Simulation summary

At the r²SCAN+D3(BJ) level, neutral antisite Ga on the In sublattice (site 3 of 3) in InGaSeTe (space group #156) (vs. pure elements, 36 atoms/cell) shows a defect formation energy of 0.04 eV.

According to r²SCAN, neutral antisite Cd on the Tl sublattice in TlCdSb (space group #62) (vs. pure elements, 24 atoms/cell) (remark: doubtful: it relaxed to a cell whose proportions differ from the given one's by over 8%) has a defect formation energy of 0.77 eV.

At the HSE level, the (11-20) surface plane of YAlCO (space group #166) (slab thickness = 5.2 Å) shows a calculated energy gap of 1.00 eV.

According to r²SCAN+SOC, W$_{3}$Ta$_{3}$Al$_{2}$ (space group #25) has a V/N of 16.3 Å3/atom.

At the r²SCAN-L level, neutral antisite Sc on the Ga sublattice in Sc$_{4}$AgZnGa$_{2}$ (space group #166) (vs. pure elements, 32 atoms/cell) (remark: doubtful: it includes the strain energy of another functional's geometry) shows a defect formation energy of 2.40 eV.

At the GGA-PBEsol level, Al-site Hg in In$_{2}$AlAs$_{3}$ (space group #8) (1-in-5 replacement) shows a calculated HOMO-LUMO energy gap ΔE$_{HL}$ of 0.000 eV.

According to LMBJ, MgCdAgInS4 (space group Cm) (remark: doubtful) has a directionally averaged hole effective mass (harmonic mean) of 1.234 m_0.

At the r²SCAN level, the (010) surface plane of TiNbMo$_{4}$ (space group #65) (slab thickness = 14.3 Å) shows a mean NN distance of 2.676 Å, a slab thickness d between the centres of the outermost atoms of 12.46 Å and a shortest nearest-neighbor distance of 2.643 Å.